Simulation summary

| crystal | space group | theory | remark | mixing energy relative to Sr4MgIn3 and Ca4MgIn3 in the R-3m structure [meV/atom] |
|---|---|---|---|---|
| Sr2Ca2MgIn3 | R3m | r2SCAN+SOC | doubtful: it includes the strain energy of another functional's geometry | 8.741 |
| Sr3CaMgIn3 | R3m | r2SCAN+SOC | doubtful: it includes the strain energy of another functional's geometry | 12.42 |